Computed values

Q: What does HSE06 hybrid DFT give for the (100) face of MoCo$_3$Ni$_4$ [I4/mmm] (t$_{film}$ = 6.9 Å)?
A: The magnetic moment per atom is 1.16 Bohr magnetons per atom.

Task: estimate the optB88-vdW result for a (010) film of MgLa2IrO6 (about 8 Å thick, with Se for the outermost O).
Answer: magnetic moment per atom 0.03 Bohr magnetons per atom

Task: estimate the DFT-LDA result for Co$_5$CuAl$_6$ [Cmmm].
Answer: magnetic moment per atom 0.00 Bohr magnetons per atom

Task: estimate the r2SCAN meta-GGA result for the (110) face of MgFeRhPt [F$\bar{4}$3m] (t$_{film}$ = 6.4 Å).
Answer: magnetic moment per atom 1.07 Bohr magnetons per atom

Task: estimate the rVV10 result for Cr2PdTe6 [P-31m].
Answer: magnetic moment per atom 0.56 Bohr magnetons per atom

Task: estimate the DFT (PBEsol) result for the (001) face of orthorhombic yttrium orthochromite (t$_{film}$ = 7.8 Å) (remark: not the ground state).
Answer: magnetic moment per atom 0.60 Bohr magnetons per atom

Q: What does r2SCAN+rVV10 give for AgCo$_2$NiF$_8$ [Cmmm] (remark: not the ground state)?
A: The magnetic moment per atom is 0.75 Bohr magnetons per atom.

Q: What does DFT (PBEsol) give for the (100) surface of HfCrSi [Pnma] (13.3 Å film)?
A: The magnetic moment per atom is 0.25 Bohr magnetons per atom.

Task: estimate the r2SCAN meta-GGA result for Ni$_3$PdAu$_2$Zn$_2$ [Fmmm].
Answer: magnetic moment per atom 0.16 Bohr magnetons per atom

Q: What does DFT (PBEsol) give for the (100) surface of Sc2MnGe2 [P4/mbm] (9.8 Å film) (remark: not the ground state)?
A: The magnetic moment per atom is 0.63 Bohr magnetons per atom.

Task: estimate the r2SCAN meta-GGA result for the (11$\bar{2}$0) face of Co$_3$Pt$_3$Ni [R3m] (t$_{film}$ = 4.0 Å).
Answer: magnetic moment per atom 1.26 Bohr magnetons per atom

Task: estimate the rSCAN result for Zr$_3$MoVRuSi$_3$ [Pm].
Answer: magnetic moment per atom 0.28 Bohr magnetons per atom

Task: estimate the r2SCAN meta-GGA result for the (100) face of PtNi$_3$ [I4/mmm] (t$_{film}$ = 7.2 Å).
Answer: magnetic moment per atom 0.73 Bohr magnetons per atom

Q: What does DFT (PBEsol) give for a (001) film of MoCoGe (about 14 Å thick (on the ordered crystal's own axes), with Zr for the outermost Mo)?
A: The magnetic moment per atom is 0.07 Bohr magnetons per atom.

Task: estimate the HSE06 hybrid DFT result for the (100) face of RuCoNi [C2/m] (t$_{film}$ = 10.5 Å).
Answer: magnetic moment per atom 1.55 Bohr magnetons per atom

Q: What does DFT (PBEsol) give for the (001) face of HfVO$_4$ [Pmmm] (t$_{film}$ = 10.0 Å)?
A: The magnetic moment per atom is 0.17 Bohr magnetons per atom.